HSE06 hybrid DFT gives Sn-doped t-Hf0.5Zr0.5O2 (P42/nmc, 18.8% Sn on cation sites) (no applied stress, one SQS realization with cell contents Hf13Zr13Sn6O64) (remark: the same calculation in r2SCAN+rVV10 missed its lab check; the tetragonal cell is distorted, and is tetragonal only on average; linear only in small fields; functionals disagree widely) a mean static permittivity (at fixed strain) of 106.3, a lowest principal static permittivity (at fixed strain) of 16.8, a middle principal static permittivity (at fixed strain) of 54.2 and a highest principal static permittivity (at fixed strain) of 247.8.

PBE0-D3(BJ)/SMD//B3LYP-D4 predicts that the reaction of the SiO2 model cluster SiF3-OSiH3 with OH⁻ and N(CH3)4⁺ in water that breaks the Si–O bond (3 extra explicit H2O, [preassociated etchant] = 1 M, associative mechanism) (remark: this method missed its lab check; no saddle was found, so a constrained structure stands in for it; in ωB97M-V/SMD it lies below a neighboring minimum, so is no barrier from that side) has a Gibbs energy of the first transition state relative to the separated reactants (Si-O forms and H transfer, 25 °C) of 28.0 kJ/mol.

PBEsol on HSE06 geometries gives the complex formed by an O dopant on a N site and O at an interstitial site in β-N4Si3 (S = 1/2 center of charge 0 and roughly Cs symmetry, on the N site coordinated by 3 Si at 1.73 Å on average) a net spin on all the N atoms of 0.44 electrons, a net spin on all the O atoms of 0.55 electrons and a net spin on all the Si atoms of 0.00 electrons.

rev-vdW-DF2//r2SCAN+rVV10 gives the reaction [C2H3O2]* + MoCl5 → Cl* + [C2H3O2]MoCl4* at a full inhibitor layer of acetic acid (bound by AcOH → C2H3O2* + ½ H2; 7.6 per nm²), less one molecule per cell, on bare Ru(0001) (1.57 nm² cell) (remark: not checked against measurements; from a constrained structure, not a true saddle; the top may be a constrained point on the way into the layer) a transition-state energy (relative to the separated reactants) of -0.53 eV.

scalar-relativistic r2SCAN predicts that an isolated pair of neutral Co and Zn atoms (lowest electronic state found, positive if the Zn end is positive) has a dipole moment (1.2 Å apart) of -1.76 D, a dipole moment (1.3 Å apart) of -2.08 D, a dipole moment (1.4 Å apart) of -0.06 D, a dipole moment (1.5 Å apart) of -0.06 D, a dipole moment (1.6 Å apart) of -0.07 D and a dipole moment (1.8 Å apart) of -0.03 D.

TASK on r2SCAN geometries predicts that bulk GaN (P63mc) in which beryllium occupies 6.25% of the gallium positions (impurity density 2.7×10²¹ cm⁻³) (periodic dopants in charge state q = 0, undoped lattice parameters from r2SCAN, w/o SOC) (remark: not checked against measurements) has a Fermi level below the valence band edge (undoped host with as many holes in jellium) of 0.273 eV.

PBE0-D3(BJ)//ωB97X-D3(BJ) gives the gas-phase dissociative ionization e⁻ + Ph → C6H4 (SMILES c1ccccc#1) + H⁺ + 2 e⁻ (parent molecule: phenyl radical) (remark: not checked against measurements) a thermochemical threshold energy at 0 K of 17.41 eV.

r2SCAN meta-GGA gives C adatom on MnP-type PtSi(010), one per surface cell (134 Å² surface supercell) a mean Pt-C bond length between added atoms and the substrate of 2.31 Å and a mean Si-C bond length between added atoms and the substrate of 1.82 Å.

harmonic transition-state theory on optB88-vdW//rev-vdW-DF2 gives the reaction Al(CH3CH(CH2)CH3)2I* → Al(CH3CH(CH2)CH3)I* + CH3CH(CH2)CH3* on Al-terminated θ-CuAl2(001) (remark: the same calculation in rev-vdW-DF2 missed its lab check on barriers; an earlier saddle may be higher; no saddle was found on the path) a log10 of the forward rate constant in s⁻¹ (200 °C) of 10.4, a log10 of the forward rate constant in s⁻¹ (300 °C) of 11.0, a log10 of the forward rate constant in s⁻¹ (400 °C) of 11.4, a log10 of the backward rate constant in s⁻¹ (300 °C, per site at unit coverages) of 9.4 and a log10 of the reaction probability per collision from the gas (300 °C) of 0.0.

PBEsol ΔSCF on r2SCAN+rVV10 geometries gives an O atom (in OH; bonded to H, and to Si of the surface; donating an H bond to N) of reacted N2O (split into N2 (with no bond to the surface) and OH (with H from the slab, on Si)) on H-terminated 4H-SiC(0001) (one H per surface Si) (θ = 1.02 nm⁻²) (remark: not checked against measurements; other products may be lower) a core-level O 1s binding-energy shift (relative to O bonded to N in gaseous N2O) of -4.70 eV.

RPBE on rescaled rev-vdW-DF2 geometries gives one tantalum atom incorporated on the cobalt sublattice of CoAl at 2.1 Å below the Al/Co-terminated (110) face (remark: the same calculation in rev-vdW-DF2 missed its lab check on pure metals; reference state: run without spin, though it may be magnetic) a segregation energy (from the like site 4.1 Å deep, negative if this site is favored) of -1.32 eV.

r2SCAN+rVV10//rev-vdW-DF2 gives the sublimation Al2(C7H10F6NO2)2(Me)4(s) → Al2(C7H10F6NO2)2(Me)4(g) (C7H10F6NO2 has SMILES COCCNCC([O-])(C(F)(F)F)C(F)(F)F) (molecular crystal, space group P21/c, Z = 2 in the primitive cell, hypothetical structure based on the In analogue) (remark: the same calculation in rev-vdW-DF2 missed its lab check on differences between like compounds) a static sublimation energy (no vibrations) of 171.0 kJ/mol and a sublimation enthalpy at 298 K of 166.3 kJ/mol.

DLPNO-CCSD(T)/CBS//B3LYP-D4 plus ωB97M-V/SMD solvation predicts that the aqueous reaction SiH2F2 + H2O2 → H2O + SiHF2(OH) (undissociated molecules at 1 mol/L in pure water, no explicit solvent) (remark: checked against only a few measurements) has a Gibbs energy of reaction at 25 °C of -465.8 kJ/mol.

HSE06 hybrid DFT gives a P dopant on a N site in α-GaN (M_tot = 1 μ_B at q = +1, M_tot = 0 μ_B at q = 0) a mass-weighted displacement ΔQ between the charge states (+1/0) of 1.22 amu^½ Å and a largest displacement of an atom between the charge states (+1/0) of 0.07 Å.

a collision-limit estimate on PBE0-D3(BJ) predicts that the gas-phase reaction GeH2I2 → GeH2I + I (remark: not checked against measurements) has a log10 of an upper bound on the high-pressure rate constant in s⁻¹ (200 °C) of -11.9, a log10 of an upper bound on the high-pressure rate constant in s⁻¹ (300 °C) of -6.9 and a log10 of an upper bound on the high-pressure rate constant in s⁻¹ (400 °C) of -3.4.

r2SCAN+rVV10 gives the reaction RuCp2 → Ru(C5H5)* + C5H5* (RuCp2 = bis(cyclopentadienyl)ruthenium) on Cu2O(100) slab with 5.6 bridge-bonded OH per nm² (native Cu oxide model) (1.43 nm² supercell) (remark: not checked against measurements) a reaction energy (from the separated reactants to the adsorbed products, with the surface annealed) of 1.49 eV.

B2GP-PLYP-D3(BJ)//ωB97X-D3(BJ) predicts that the gas-phase ion-pair formation e⁻ + Ta(NtBu)(NMe2)2 → Ta(NtBu)(NMe2)⁺ + NMe2⁻ + e⁻ (remark: not checked against measurements) has a thermochemical threshold energy at 0 K of 9.43 eV.

optB88-vdW//rev-vdW-DF2 predicts that the elementary step CH3O* → CH3* + O* at the Al/Ni-terminated (110) surface of NiAl (remark: not checked against measurements) has a reaction energy (each species adsorbed separately) of -0.22 eV.

rev-vdW-DF2 predicts that CoCp(CO)2 adsorbed on Co/Si-terminated CoSi(100) precovered with 20.5 Co per nm² (surface cell area 1.56 nm²) (remark: this method missed its lab check on clean surfaces; a pose with a barely broken bond is lower; an adsorbed state may be short-lived; it may split as it lands) has an adsorption energy (negative if bound) of -3.33 eV.

ωB97X-D3(BJ) predicts that gaseous ZnCl(NEt2)⁻ (doublet, anion of: chloro(diethylamido)zinc) has a Zn-Cl distance of 2.310 Å, a Zn-N distance of 1.935 Å and a Cl-Zn-N angle of 112 degrees.

r2SCAN meta-GGA predicts that a Zn atom (bonded to 4 O; 2.68 Å from the defect) at interstitial H (charge -1; as a hydroxyl; nearest metals Ga at 2.3 Å, Ga at 2.4 Å, Zn at 2.6 Å, Zn at 2.6 Å and Zn at 2.6 Å) in In-Ga-Zn oxide (amorphous, 2:1:1 metal atomic ratio) (remark: such values missed their lab check; a learned potential made the glass; it may ionize in a larger cell; metals trap two of the electrons, and in HSE06 such forms are almost never as stable as charge +1) has a quadrupole coupling C_Q of ⁶⁷Zn of 19.3 MHz and a field-gradient asymmetry η of 0.84.

r2SCAN meta-GGA gives the complex formed by a substitutional B atom and Li at an interstitial site in Si-I (charge 0, C3v symmetry, atom: the defect's B, with 4 Si and 1 Li as neighbours) an on-site force constant (stiffest axis, with all other atoms held) of 14.7 eV/Å², an on-site force constant (middle axis, with all other atoms held) of 10.7 eV/Å² and an on-site force constant (softest axis, with all other atoms held) of 10.7 eV/Å².

r2SCAN meta-GGA gives an O atom (bonded to 1 In and 2 Ga; 3.16 Å from the defect) at an O vacancy holding one H (charge -1; as H on metal; the missing O was bonded to 2 In and 1 Ga; nearest metals Ga at 1.5 Å, In at 2.0 Å, In at 2.4 Å, Ga at 3.0 Å and Ga at 3.4 Å) in amorphous In-Ga oxide (In:Ga = 1:2) (remark: not checked against measurements; a learned potential made the glass; metals trap two of the electrons, and in HSE06 such forms are almost never as stable as charge +1; without the cell's charged background, about 0.2 eV higher per unit of positive charge; with the core hole its sign may differ) an initial-state O 1s binding-energy shift (relative to its element's mean in the defect-free film) of 0.15 eV and an initial-state O 1s binding-energy shift (relative to the same atom without the defect) of -0.34 eV.

HSE06 hybrid DFT predicts that Al on Hf's site next to a vacancy of O in monoclinic HfO2 in P21/c (charge 0, spin 1/2, on the O site with 3 Hf at a mean 2.08 Å, about C1 symmetry, nucleus: O with 1 Al at 1.91 Å and 2 Hf at 2.03 to 2.05 Å, 3.69 Å from the atom with the most spin) has an isotropic ¹⁷O hyperfine coupling a of -15.3 MHz, an axial ¹⁷O hyperfine coupling b (A∥ = a + 2b) of -2.64 MHz, a quadrupole coupling eQVzz/h of ¹⁷O of 0.66 MHz, a field-gradient asymmetry η of 0.89, a net spin on the atom (in its Voronoi cell) of 0.040 electrons and a net s spin on the atom (in its PAW sphere) of 0.002 electrons.